First-principles data

ZnCu2Sr2 (No. 71) by HSE06 => calculated band gap 0.00 eV
Ga3CdCa (No. 119) by MS2 => density of states within about 0.2 eV of the Fermi level 0.216 states/eV per atom
LiIrTe2 (P-3m1), +6.75% shear strain between [11-20] and [1-100] by BLYP (remark: without LO-TO splitting) => top optical phonon 204 cm-1
Cd2Ag3 (Immm) by HSE06 => volume 18.9 Å³/atom
Zn2Mg2S3Te (No. 38), -1.2% uniaxial strain along [010] by optB86b-vdW => calculated smallest direct gap 1.057 eV
NaMg2AlS4 (I-42m), +2.4% biaxial strain in the (100) plane by HSE06+BSE => refractive index at 589 nm with excitons 2.247
Be2SeTe (No. 122), +1.5% biaxial strain in the (100) plane by OFR2 => calculated smallest direct gap 2.447 eV
Sr2BaTe3 (No. 164) by HSE06+BSE => refractive index at 589 nm with excitons 2.893